| Formula | Space group | System | Method | Remark | Formation energy per atom [eV/atom] | experiment |
|---|---|---|---|---|---|---|
| Nb6AlSn | Pm-3 | - | r²SCAN | - | -0.22 | - |
| Ca2Zn4AlSn3 | C222 | - | HSE | - | -0.27 | - |
| Sb4O2S2TeSe | P-1 | P-1 order with 100% unlike pairs | r²SCAN+D4 | doubtful: it includes the strain energy of another functional's geometry | -0.67 | - |
| Li3MgAl4 | P-4m2 | - | PET-OMAD-S (machine-learned potential) | - | -0.08 | - |
| Sr3WO6 | Fm-3m | - | r²SCAN | - | -2.87 | - |
| HfTaO4 | P4/nmm | - | r²SCAN | - | -3.18 | - |
| YMg2La | Fm-3m | - | HSE | doubtful: it includes the strain energy of another functional's geometry | -0.16 | - |
| cubic TiS2 | Fd-3m | - | LAK | doubtful: it includes the strain energy of another functional's geometry | -1.49 | TiS2 (A (low-temperature solid), P-3m1): formation enthalpy = -407.1 kJ/mol (298 K) |
| LiFeHfZrO6 | R3 | - | r²SCAN+rVV10 | - | -2.94 | - |
| Pb3SSeTe | Imm2 | - | r²SCAN | - | -0.60 | - |
| TiTaRu3Al3 | Pmm2 | - | SCAN | doubtful: it includes the strain energy of another functional's geometry | -0.51 | - |
| ZrNi2Si2 | I4/mmm | - | HSE | doubtful: it includes the strain energy of another functional's geometry | -0.89 | - |
| Ca2SOCl2 | C2 | - | r²SCAN+D3(BJ) | - | -2.37 | - |
| SrAg2Pd | Cmcm | - | MACE-MPA-0 (machine-learned potential) | - | -0.34 | - |
| V2N | I4_1/amd | - | r²SCAN | - | -0.96 | V2N (P-31m): formation enthalpy = -264.5 kJ/mol (298 K) |
| C4HP5 | P2_1/c | - | r²SCAN+D3(BJ) | - | 0.60 | - |